First-principles data

NH2- and NH-covered beta-phase Si3N4(0001) (6.0 and 6.0 per nm², respectively), surface N atom (bonded to 2 H and Si, and to Hf of the adsorbate; donating an H bond to N; level with the adsorbate-free surface's top heavy atom) beside intact adsorbed HfCl4, coverage = 0.67/nm2; PBEsol ΔSCF on r2SCAN+rVV10 geometries (remark: its lab check passed, but had no case like this); nitrogen 1s ionisation energy referred to the adsorbate-free surface's vacuum level after calibration against a single measured line 402.64 eV; N 1s core-level shift with respect to the substrate line 2.09 eV
α-cristobalite SiO2(101) with 4.9 single silanols per nm², N atom (in C9H27N3Sn; bonded to H, 2 C and Sn; donating an H bond to O) of reacted Sn(iPr)(NMe2)3 (turned into C9H27N3Sn (with H2 from the slab, on O)), coverage 0.61 per nm²; PBEsol ΔSCF on r2SCAN+rVV10 geometries (remark: its lab check passed, but had no case like this; other products may be lower); nitrogen 1s ionisation energy referred to the adsorbate-free surface's vacuum level after calibration against a single measured line 405.78 eV
adsorbate-free Mo(110), N atom (bonded to 2 C, and to Mo of the surface) of intact adsorbed 1,2,4-triazole, coverage = 0.89/nm2; PBEsol ΔSCF on r2SCAN+rVV10 geometries (remark: its lab check passed, but had no case like this); nitrogen 1s electron binding energy below the Fermi level after calibration against a single experimental peak 398.35 eV
bare Si(100), with buckled dimers (p(2×2)), N atom (bonded to 2 C and Si) of intact adsorbed SiH3(NiPr2), coverage 0.85 per nm²; PBEsol ΔSCF on r2SCAN+rVV10 geometries (remark: its lab check passed, but had no case like this; at best metastable, as a reacted form is lower); nitrogen 1s ionisation energy referred to the adsorbate-free surface's vacuum level after calibration against a single measured line 403.80 eV
hydroxylated monoclinic HfO2(001), with 7.6 bridging OH per nm², N atom (in C8H25HfN4; bonded to 2 C and Hf; one of 2 alike) of reacted Hf(NMe2)4 (turned into C8H25HfN4 (with H from the slab, on Hf and O)), coverage 0.95 per nm²; PBEsol ΔSCF on r2SCAN+rVV10 geometries (remark: its lab check passed, but had no case like this; other products may be lower); nitrogen 1s ionisation energy referred to the adsorbate-free surface's vacuum level after calibration against a single measured line 402.95 eV
hydroxylated α-Al2O3(0001) (15.3 bridging OH/nm²), N atom (in C9H17N2Zr; bonded to 2 C and Zr; one of 2 alike) of the adsorbed product of the step O-H* + ZrCp(NMe2)3 → O-Zr(C5H5)(NMe2)2* + HNMe2, coverage = 0.73/nm2; r2SCAN ΔSCF on r2SCAN+rVV10 geometries (remark: its lab check passed, but had no case like this; the product may have lower forms); nitrogen 1s ionisation energy referred to the adsorbate-free surface's vacuum level after calibration against a single measured line 401.20 eV
bare Ir(111), N atom (in C2H6N; bonded to 2 C, and to Ir of the surface) of reacted ZrCp(NMe2)3 (split into C9H17N2Zr (on Ir) and C2H6N (on Ir)), coverage 0.98 per nm²; RPBE ΔSCF on r2SCAN+rVV10 geometries (remark: its lab check passed, but had no case like this; other products may be lower); nitrogen 1s electron binding energy below the Fermi level after calibration against a single experimental peak 397.60 eV
bare AlN(10-10) surface, surface N atom (bonded to 4 Al; 0.1 Å below the adsorbate-free surface's top heavy atom) beside reacted SF6 (split into F3S (on N) and 3 × F (on Al)), coverage = 1.08/nm2; HSE06 ΔSCF on r2SCAN+rVV10 geometries (remark: its lab check passed, but had no case like this; other products may be lower); nitrogen 1s ionisation energy referred to the adsorbate-free surface's vacuum level after calibration against a single measured line 400.92 eV; N 1s core-level shift with respect to the substrate line -0.20 eV
adsorbate-free Rh(111), N atom (in H3NSi3; bonded to 3 Si, and to Rh of the surface) of reacted trisilylamine (split into H3NSi3 (on Rh) and 6 × H (on Rh)), coverage = 1.01/nm2; RPBE ΔSCF on r2SCAN+rVV10 geometries (remark: its lab check passed, but had no case like this; other products may be lower); nitrogen 1s electron binding energy below the Fermi level after calibration against a single experimental peak 397.08 eV
adsorbate-free Ru(0001), N atom (bonded to 2 C and Si, and to Ru of the surface; one of 3 alike) of intact adsorbed SiH(NMe2)3, coverage = 0.99/nm2; r2SCAN ΔSCF on r2SCAN+rVV10 geometries (remark: its lab check passed, but had no case like this; at best metastable, as a reacted form is lower); nitrogen 1s electron binding energy below the Fermi level after calibration against a single experimental peak 399.68 eV
bare GaN(10-10), N atom (in C6H18HfN3; bonded to 2 C and Hf) of the adsorbed product of the step Hf(NMe2)4 → Hf(NMe2)3* + NMe2*, coverage 1.01 per nm²; HSE06 ΔSCF on r2SCAN+rVV10 geometries (remark: its lab check passed, but had no case like this; the product may have lower forms); nitrogen 1s ionisation energy referred to the adsorbate-free surface's vacuum level after calibration against a single measured line 403.31 eV; N 1s core-level shift with respect to the substrate line 1.52 eV